Calculated properties

SbSeI [Pnma] by PBE => total magnetic moment per atom 0.0 μ_B/atom
CrTi2Te4 [C2/m] by PBE => total magnetic moment per atom 0.4 μ_B/atom
KCo2Ga4 [I4/mmm] by r²SCAN => total magnetic moment per atom 0.0 μ_B/atom
AuSCl [P21/m] by HSE06+D3 => total magnetic moment per atom 0.0 μ_B/atom